Task: estimate the LAK on r²SCAN geometries result for rhombohedral (R3m) InGaZnO₄ in which 6.25% of the Ga is replaced by Ge ([Ge] = 7.7×10²⁰ cm⁻³) (crystal with Ga and Zn in separate layers, periodic array of neutral dopants, at the undoped r2SCAN lattice, no spin-orbit coupling) (remark: the same calculation in HSE06 missed its lab check).
Answer: rise of the absorption edge (undoped host with as many electrons in rigid bands) 0.979 eV, optical effective mass (undoped host with as many electrons in rigid bands) 0.394 m_e and unscreened plasma energy (undoped host with as many electrons in rigid bands) 1.64 eV

Q: What does r2SCAN meta-GGA give for rhombohedral (R3m) InGaZnO₄ in which 6.25% of the In is replaced by Ge ([Ge] = 7.7×10²⁰ cm⁻³) (crystal with Ga and Zn in separate layers, periodic array of neutral dopants, at the undoped r2SCAN lattice, no spin-orbit coupling) (remark: the same calculation in HSE06 missed its lab check)?
A: The rise of the absorption edge (undoped host with as many electrons in rigid bands) is 1.005 eV, the optical effective mass (undoped host with as many electrons in rigid bands) is 0.391 m_e and the unscreened plasma energy (undoped host with as many electrons in rigid bands) is 1.64 eV.